DFT results

CoMn [P-3m1] was studied in GGA-PBEsol, where its density equals 9.280 g/cm³, its mean distance to the nearest neighbour equals 2.409 Å, its lattice constant a equals 2.451 Å, its lattice constant c equals 7.836 Å and its mean distance from the Mn site to its 12 nearest neighbours equals 2.430 Å. Within GGA-PBEsol, HgZnTe2 [P3m1] is found to have a density of 6.911 g/cm³, a mean distance to the nearest neighbour of 2.703 Å, a lattice constant a of 4.447 Å, a lattice constant c of 21.93 Å and a mean distance from the Hg site to its 4 nearest neighbours of 2.791 Å. Within GGA-PBE, CoPdGeSi [Pmm2] is found to have a density of 8.060 g/cm³, a mean distance to the nearest neighbour of 2.398 Å, a lattice constant a of 3.256 Å, a lattice constant b of 3.303 Å, a lattice constant c of 5.097 Å and a mean distance from the Pd site to its 10 nearest neighbours of 2.677 Å. HfAu [Pm-3m] was studied in GGA-PBEsol, where its density equals 16.38 g/cm³, its mean distance to the nearest neighbour equals 2.913 Å, its lattice constant a equals 3.364 Å and its mean distance from the Hf site to its 8 nearest neighbours equals 2.913 Å.